amorphous In-Ga-O with In:Ga = 1:2, O atom (bonded to 3 Ga; 3.52 Å from the defect) at an O vacancy holding two H (charge +2; as one H on metal and a hydroxyl; the missing O was bonded to 3 Ga; nearest metals Ga at 2.0 Å, Ga at 2.1 Å, Ga at 2.3 Å, Ga at 2.8 Å and Ga at 3.1 Å) by HSE06 on r²SCAN geometries (remark: such values missed their lab check; a learned potential made the glass) → quadrupole coupling C_Q of ¹⁷O 6.55 MHz
amorphous In-Ga-O with In:Ga = 2:1, O atom (bonded to 3 In and 1 Ga at 1.84 to 2.26 Å), pristine, quenched model 3 by HSE06 on r²SCAN geometries (remark: such values missed their lab check; a learned potential made the glass) → quadrupole coupling C_Q of ¹⁷O 2.46 MHz